[HSE06] copper germanide Cu7Ge [Fm-3m, cubic], sheared by +2.25% between the [110] and [001] axes: DOS within ~0.2 eV of EF = 0.234 states/eV per atom, total energy per atom referenced to zero strain = 1.564 meV/atom, shear stress τ = 1.742 GPa
[rVV10] NbSSe3W [P3m1, trigonal], at 8 gigapascals: DOS within ~0.2 eV of EF = 0.479 states/eV per atom
[GAM] AuAg4Sn [C2/m]: DOS within ~0.2 eV of EF = 0.280 states/eV per atom
[MGGAC] SeSnTe [P-3m1, trigonal]: DOS within ~0.2 eV of EF = 0.409 states/eV per atom